DFT results

r2SCAN+rVV10 predicts that a surface Mo atom (bonded to 10 Mo, and to 2 C of the adsorbate; 0.1 Å above the adsorbate-free surface's top heavy atom) beside the adsorbed product of the step aniline → NHPh* + H* (aniline dissociates at a bond to H) on bare Mo(110) (coverage 0.89 per nm²) (remark: the product may have lower forms) has a smallest bond length d(Mo–Mo) of 2.70 Å, a largest bond length d(Mo–Mo) of 3.19 Å, a distance from Mo to the nearest C atom of the adsorbate of 2.25 Å and a maximum Mo–C bond distance to the adsorbate of 2.64 Å.